C₄Cl₃CoO₄Ge (space group R3, #146) was studied in rVV10, where its bulk modulus B equals 11 GPa.